Si [Fd-3m], ordered alloy with Te substituting for 1 of 16 Si atoms, cell formula Si15Te, SG R3m, charge 0, shear plane (111), shear direction [11-2], other σ_ij = 0 by DFT (r2SCAN) (remark: the structure may change to another form before the highest stress; the cell distorts with no load, and only one orientation of that was followed; a metastable form, as the cell has a lower one with no load) => d(Si–Si) (most elongated Si–Si bond, shear strain γ = 31.5%) 2.448 angstrom, d(Si–Si) (most elongated Si–Si bond, shear strain γ = 35%) 2.457 angstrom, d(Si–Si) (most elongated Si–Si bond, shear strain γ = 38.5%) 2.467 angstrom, d(Si–Si) (most elongated Si–Si bond, shear strain γ = 42%) 2.477 angstrom, d(Si–Si) (most elongated Si–Si bond, shear strain γ = 45.5%) 2.489 angstrom